hcp La (space group P63/mmc), +0.8% biaxial strain in the (0001) plane | revPBE+D3(BJ) | density of states within about 0.2 eV of the Fermi energy: 1.784 states/eV per atom | average electron speed at the Fermi level: 3.809 10⁵ m/s | ΔE vs. the undeformed cell: 1.022 meV atom⁻¹ | average in-plane stress (tensile positive): 0.400 GPa
MnLaPO (space group P4/nmm), at 4 gigapascals | DFT (r2SCAN) (remark: doubtful) | harmonic mean of the directional hole effective masses: 0.678 mₑ
zeta-Mn2N, under uniaxial strain of +2.4% in the [001] direction | DFT (r2SCAN) | net spin moment: 1.7 Bohr magnetons per atom
rock-salt LiI, at 1 gigapascals | HSE06@PBE | calculated direct band gap: 5.430 eV; vs lab value: LiI (rock salt, Fm-3m) at ambient pressure: band gap 6.1 eV (mostly low-temperature values)
indium gallium oxide InGa3O6 (space group Cm) | WC | calculated VBM–CBM gap: 1.6 eV; vs lab value: (In0.25Ga0.75)2O3 (alloy): band gap 4.55 eV (PLD film)
rutile MoO2 (space group P42/mnm) | DFT (r2SCAN) | density of states within about 0.2 eV of the Fermi energy: 0.196 states/eV per atom | spin polarization near the Fermi level: 99.99 % | largest single-site spin moment (m_max): 1.852 μB
scandium ruthenium nickel carbide Sc2Ru3Ni3C2 (space group P-4m2), ε_biax = +1% in the (001) plane | DFT (PBE) | V/N: 13 Å^3/atom
zirconium niobium silicide ZrNbSi2 (space group Pmmm) | DFT (PBEsol) | V/N: 16 Å^3/atom
Ti4NbN5 (space group I4/m), -1.5% biaxial strain in the (001) plane | DFT (r2SCAN) | V/N: 10 Å^3/atom
strontium tin titanium oxide Sr2SnTiO6 (space group P4/mmm), P4mm symmetry prior to optimization | DFT (PBEsol) | volumetric mass density: 5.752 g/cm3 | mean distance to the closest neighbouring atom: 2.123 Å | lattice parameter along the a axis: 3.989 Å | cell length c: 7.943 Å | minimum distance from Sn to any other atom: 1.995 Å
magnesium mercury fluoride MgHgF3 (space group Pm-3m) | DFT-LDA (remark: doubtful: it includes the strain energy of another functional's geometry) | ΔEf: -2.6 eV per atom
K2NiF4-type RuSr2O4, ε_biax = -1.5% in the (001) plane | vdW-DF-cx | density of states within about 0.2 eV of the Fermi energy: 0.433 states/eV per atom